[one-shot HSE06 on r²SCAN+rVV10 orbitals and geometries] unsupported (100) nanosheet comprising 8 cationic layers of t-ZrO2 (P42/nmc), indexed on a 3.6 × 3.6 × 5.2 Å cell, with 1 × (3 O replaced by 2 N) on each face per 37 Å² cell (remark: not checked against measurements): energy of the crystal that it was cut from relative to the bulk monoclinic (P21/c) phase = 96.6 meV per cation
[HSE06 on r²SCAN+rVV10 geometries] unsupported (001) nanosheet comprising 6 cationic layers of t-HfO2 (P42/nmc), indexed on a 3.6 × 3.6 × 5.2 Å cell, with 1 × (O replaced by NH) on each face per 25 Å² cell (remark: not checked against measurements): energy of the crystal that it was cut from relative to the bulk monoclinic (P21/c) phase = 154.7 meV per cation